First-principles data

Q: What does r²SCAN+rVV10 give for a free-standing (100) film of 6 cation layers cut from antipolar orthorhombic (Pbca) ZrO2 (indexed on a 10.1 × 5.3 × 5.1 Å cell, with 1 HF taken up on each face per 27 Å² cell) (remark: not checked against measurements)?
A: The mean cation–OH bond distance for 2-fold coordinated OH at the surface is 2.12 Å and the average Bader charge per surface OH group with 2 cation neighbors is -0.65 e.